First-principles data

## Ca3Ge2In3Rh (P-62m, no. 189), (10-10) face, thickness t = 12.7 Å
WC results
remark: doubtful: it includes the strain energy of another functional's geometry
surface energy γ: 1.0 J m-2

## Cu2MgSe2, (11-20)-cut slab, ≈8-Å-thick layer, indices in the ordered crystal's lattice basis
hybrid DFT (HSE06) results
computed E_gap: 1.7 eV

## Cu2HgSnS4 (I-42m), Au substituting for Hg, 1 in 4
DFT-PBEsol results
ΔE_sub: 0.6 eV

## NaPoSe2 (I41/amd, no. 141), (101) face, thickness t = 16.0 Å
DFT (r2SCAN) results
surface energy γ: 0.2 J m-2

## chalcopyrite copper aluminum ditelluride, substitutional Mn impurity at the Cu site, 1 of 8 replaced
vdW-DF2 results
M_tot per cell: 4.069 μB
maximum local spin moment: 3.565 μB

## Ni2Ru2W (Fmm2, no. 42)
MS2 results
D(E) averaged from about 0.4 eV below to about 0.4 eV above E_F: 1.169 states/eV per atom

## enargite-type copper selenophosphate, substitutional Cd impurity at the Cu site (site 1 of 2), 1 of 12 replaced
PET-MAD-S 1.6+D3(BJ) (machine-learned potential) results
ΔE_sub: -0.4 eV

## Ba4InMg (P4/mmm, no. 123), (110) face, thickness t = 9.0 Å
DFT (r2SCAN) results
vacuum work function: 2.6 eV

## PbTe2Zn (P3m1, no. 156), two-dimensional (2D) nanosheet, 1 monolayer
HISS+SOC results
remark: doubtful
IP: 6.0 eV

## Ni6GeTe2 (I4mm)
DFT-PBEsol results
min. optical phonon freq. at Γ (imag. as negative): 74.17 cm^-1

## RhNi3, (100) film, about 8 Å thick ({0001} on the underlying hexagonal axes), with Co for the outermost Ni
DFT-PBEsol results
vacuum work function: 5.2 eV

## Ca2Pt3Si4Ti (P-4m2, no. 115), neutral interstitial Si, 30-atom supercell, referenced to the pure elements
DFT (r2SCAN) results
E_form: 1.9 eV